| crystal | symmetry | theory | result |
|---|---|---|---|
| Ra2HfS4 | I4/mmm | r2SCAN with spin–orbit coupling | r2SCAN gap with SOC 1.26 eV |
| Sr2Pd4Bi3As | P-4m2 | DFT-r2SCAN | NN Pd–As separation 2.68 Å; NN Pd–Bi separation 2.68 Å; NN Sr–Bi separation 3.57 Å |
| MoMn8Ru3 | P3m1 | DFT-r2SCAN | maximum integrated spin magnetization within an atomic sphere 2.88 μB |
| Ca3ZnAl | Cmcm | DFT-r2SCAN | plasma frequency ωp 3.83 eV; rms Fermi velocity ⟨v_F²⟩^(1/2) 5.00 ×10⁵ m/s; product of electrical resistivity ρ and carrier mean free path λ 18.0 ×10⁻¹⁶ Ω m²; minimum plasma frequency 3.69 eV; maximum plasma frequency 4.10 eV; ρλ product along the best axis 16.0 ×10⁻¹⁶ Ω m² |
| Na5RuO5 | C2/m | DFT-r2SCAN | effective hole mass along a direction tilted 3° from the normal to the a–b plane 5.0 m₀; m* of holes at 3° from the a-axis 14 m₀; b-axis hole mass mh,b 29 m₀ |
| Er2Pd2In | P4/mbm | DFT-r2SCAN | compression modulus 98 GPa |
| GeH3SBr3 | Pc | DFT-HSE06 | computed direct gap Eg^dir 1.90 eV; computed energy gap including spin-orbit interaction 1.86 eV |
| Ba2ZnBi6 | C2/m | r2SCAN+rVV10 | volume 32.5 Å^3/atom |